formula  space group  system  theory  remark  calculated band gap [eV]
ScPd6Si2  P-62m  -  LDA  -  0.0
C2I4O2Pt2  C2/c  at 4 GPa  HSE06+D3(BJ)  -  2.2
Al5PAs3Sb  C222  C2 order with 40% unlike pairs  DD-RSH-CAM  doubtful: a label or description may not fit the structure that was computed  1.7
BaCaSn2O6  R32  -  LC-ωPBE  -  8.9
ScNi3Ga2  P63/mmc  -  HSE06  -  0.0
CeYAu4In2  P4/mmm  -  PBEsol  -  0.0
Ga4NPAs2  P3m1  -  LAK  -  0.0
D022 NbPd3  -  at 4 GPa  mBEEF  -  0.0